{"compound": "Ge9C", "space_group": "R3m", "method": "DFT-r2SCAN", "remark": "without LO-TO splitting", "maximum zone-center phonon frequency (no LO-TO splitting) [1/cm]": 636}
{"compound": "InGaAsSb", "space_group": "P-4m2", "method": "PET-OMat-S (machine-learned potential)", "remark": "without LO-TO splitting", "maximum zone-center phonon frequency (no LO-TO splitting) [1/cm]": 222}
{"compound": "TaPt2Al", "space_group": "P4/mmm", "method": "DFT-r2SCAN", "remark": "without LO-TO splitting", "maximum zone-center phonon frequency (no LO-TO splitting) [1/cm]": 311}
{"compound": "SnTaF₆", "space_group": "#225", "method": "PET-OMat-S (machine-learned potential)", "remark": "without LO-TO splitting", "maximum zone-center phonon frequency (no LO-TO splitting) [1/cm]": 520}